Task: estimate the DFT (PBEsol) result for FeW7Ni2 (Amm2).
Answer: W–neighbour distance averaged over the 8 closest atoms 2.662 Å